With HSE06+D3(BJ), we obtain for ZrPtSe2Te2 (P-3m1) (remark: doubtful: it includes the strain energy of another functional's geometry) a ΔEf of -0.96 eV atom⁻¹.

With MACE-MPA-0 (machine-learned potential), we obtain for Sr3NiO4 (Pm-3m) (remark: not the ground state) a polycrystalline P-wave velocity of 5.786 km/s, a polycrystalline transverse sound velocity of 3.499 km/s and a Debye temperature from elastic constants of 458.2 K.

Calculations on YRu2NiGa4 (R-3m) (constrained to the YCo2NiGa4 lattice) with r2SCAN meta-GGA yield a mean distance to the closest neighbouring atom of 2.516 Å and a ⟨d⟩ from the Ru site to its 10 NNs of 2.604 Å.

Calculations on Fe2Ga2Se5 (P-3m1) (on the lattice of Fe2Ga2S5) with BEEF-vdW yield an electronic density of states near the Fermi level (within about 0.2 eV) of 0.753 states/eV per atom, a spin polarization near EF of -51.08 % and a largest local spin magnetic moment μ_spin of 2.765 μ_B.